## B3N2P (P3m1)
PET-OMat-S (machine-learned potential) results
bulk modulus B: 249 GPa

## ZrPtS2Se2 (P3m1), neutral Se-on-Pt antisite, 24-atom cell
r2SCAN+rVV10 results
near-Fermi-level density of states (DOS, window half-width ≈ 0.4 eV): 0.132 states/eV per atom

## SbGaSe2Te (R3m), sheet, 2 layers
PBE+D3(BJ) results
total density of states (TDOS) at E_F: 0.164 states/eV per atom

## TaNi3 (Pmmn), (100) surface, 10.6 Å film
EAM (force field) results
E_surf: 2.08 J m⁻²

## (10-10)-oriented manganese bismuthide surface (P63/mmc), 14.9 Å slab
WC results
E_surf: 0.90 J m⁻²

## Ge2S5Se3Sn2, two-dimensional crystal
SCAN results
directional harmonic mean hole mass ⟨1/m_h*⟩⁻¹: 0.371 m_0

## HfZrZn intermetallic (I4mm)
PBEsol results
elastic stiffness coefficient c13: 100.3 GPa
elastic stiffness coefficient c33: 132.7 GPa
elastic stiffness coefficient c44: 85.63 GPa
Poisson's ratio from the Hill-averaged bulk and shear moduli: 0.318
longitudinal sound speed in the polycrystalline material: 4.273 km s⁻¹
transverse sound velocity v_t of the polycrystalline aggregate: 2.207 km s⁻¹

## titanium tantalum silicide TiTaSi4 (F222), (110) slab, 4.1 Å slab
PBE results
vacuum work function: 3.89 eV

## B2O12Rb3Ta3 (P-62m)
mBJ results
remark: doubtful
directional harmonic mean hole mass ⟨1/m_h*⟩⁻¹: 3.443 m_0

## diarsenic triselenide, selenium-site sulfur (site 3 of 3) in a sheet, 1 in every 18 substituted
HSE06 results
theoretical widest DOS gap near the Fermi level E_F: 1.151 eV
theoretical HOMO-LUMO gap: 1.151 eV

## indium aluminum phosphide In3Al2P5 (Imm2)
PBE results
a-axis length: 4.076 Å
unit-cell edge length b: 20.44 Å
lattice parameter c: 5.761 Å

## hafnium zirconium chloride HfZrCl8 (P2)
PBE0@PBE results
theoretical energy band gap: 5.98 eV

## NbTiN2 (P-3m1), (10-10) surface, 7.6 Å film
PET-OMat-S (machine-learned potential) results
E_surf: 1.53 J m⁻²

## CsCl-type RuTi, neutral vacant titanium site, calculated in a cell of 32 atoms
PBE results
near-Fermi-level density of states (DOS, window half-width ≈ 0.4 eV): 0.381 states/eV per atom

## AuGa2 intermetallic (Fm-3m), (111) slab, 14.3 Å slab
PBE results
near-Fermi-level density of states (DOS, window half-width ≈ 0.2 eV): 0.397 states/eV per atom

## ruthenium tungsten oxide RuWO5 (Pm)
PET-OMat-S (machine-learned potential) results
average volume per atom: 13.4 Å³/atom